Cl₂Cu₂IRb [P2₁/m, monoclinic] / r2SCAN+rVV10 shifted to the HSE06 gap / refractive index at long wavelengths: 1.94 / electronic permittivity: 3.77 / refractive index at 589 nm: 2.00 / birefringence at long wavelengths: 0.064 / birefringence at 589 nm: 0.080 / Abbe number: 23
TlCoInF6 [C2/m] / r2SCAN+U shifted to the HSE06 gap / refractive index at long wavelengths: 1.57 / electronic permittivity: 2.46 / refractive index at 589 nm: 1.59 / birefringence at long wavelengths: 0.006 / birefringence at 589 nm: 0.006 / Abbe number: 38
Ga₂NaTe₄Tl [I422, tetragonal] / r2SCAN shifted to the HSE06 gap + spin-orbit coupling / refractive index at long wavelengths: 3.21 / electronic permittivity: 10.3 / refractive index at 589 nm: 4.11 / birefringence at long wavelengths: 0.213 / birefringence at 589 nm: 0.350 / onset of direct absorption at 1 per μm: 1.55 eV
C₁₇H₁₂F₄O [P1̄, triclinic] / r2SCAN+rVV10 shifted to the HSE06 gap / refractive index at long wavelengths: 1.84 / electronic permittivity: 3.38 / refractive index at 589 nm: 1.94 / birefringence at long wavelengths: 0.681 / birefringence at 589 nm: 0.873 / onset of direct absorption at 1 per μm: 3.52 eV